Computed values

r²SCAN gives HfTiGe2Si2 (C2) (+1.6% uniaxial strain along [001]) a unit cell dimension a of 5.027 angstrom, a b of 8.600 angstrom, a c-axis lattice parameter of 5.155 angstrom, a ρ of 7.377 g cm⁻³, an average nearest-neighbor distance of 2.640 angstrom and a shortest Ti nearest-neighbour distance of 2.651 angstrom.
GGA-PBEsol predicts that dolomite-type SrB2SnO6 (No. 148) has a calculated lowest direct bandgap of 4.245 eV.
GGA-PBEsol predicts that rutile titanium(IV) oxide ([100]–[001] shear strain: +3%) has an E_strain of 3.461 meV/atom and a shear stress of 3.573 GPa.
RPBE predicts that YRu3SnSi (No. 187) (+3.6% biaxial strain parallel to (0001), zero out-of-plane strain) has a magnetic moment of 0.14 Bohr magnetons per atom.